Calculated properties

HSE06 run on wurtzite AlN, W atom occupying an Al lattice site (W_Al), charge 0, spin 3/2, about Cs symmetry, nucleus: Al with 4 N at 1.88 to 1.89 Å, 3.23 Å from the atom with the most spin (remark: the ground state is unsure) finished: quadrupole coupling eQVzz/h of ²⁷Al = 2.41 MHz, field-gradient asymmetry η = 0.10, net spin on the atom (in its Voronoi cell) = 0.018 electrons, net s spin on the atom (in its PAW sphere) = 0.005 electrons, net p spin on the atom (in its PAW sphere) = 0.007 electrons, net d spin on the atom (in its PAW sphere) = 0.003 electrons